DFT results

VNaCs2O4(010) surface (space group P2_1/m), 9.2 Å slab
functional: DFT (r2SCAN)
ionization potential (IP): 5.34 eV

GaIn2PSb2(100) surface (space group I-4m2), 4.4 Å slab
functional: hybrid DFT (HSE06)
ionization potential (IP): 5.07 eV

Al2Ga2NP3(11-20) surface (space group R3m), 7.3 Å slab
functional: DFT-PBEsol
ionization potential (IP): 5.55 eV

AlAs(110) surface, 6.0 Å slab
functional: PBE0@PBE
ionization potential (IP): 6.15 eV
experimental value: AlAs (F-43m): ionisation energy 6 eV

SnTi2O6(10-11) surface (space group P-31m), 12.4 Å slab
functional: optPBE-vdW
ionization potential (IP): 7.55 eV

Na3BrI2 (space group I4/mmm), (110) surface, 15.7 Å film
functional: WC
ionization potential (IP): 6.13 eV

ordered GaP0.2As0.6Sb0.2(010) surface (space group Imm2), 4.0 Å slab
functional: HSE03
ionization potential (IP): 5.10 eV

AlOCl (space group Pca2_1), atomically thin sheet, 2 monolayers
functional: HSE06+D3
ionization potential (IP): 9.09 eV

ordered In0.6Ga0.4As0.4Sb0.6(11-20) surface (space group R3m), 8.8 Å slab
functional: DFT-PBEsol
ionization potential (IP): 4.70 eV

RbGeF2Cl(010) surface (space group P2_1/m), 12.0 Å slab
functional: DFT (r2SCAN)
ionization potential (IP): 6.14 eV

SrNaAs(110) surface (space group F-43m), 10.1 Å slab
functional: SOGGA
ionization potential (IP): 3.54 eV

PtSe (space group P42/m), (101) surface, 9.6 Å film
functional: SCAN
ionization potential (IP): 5.45 eV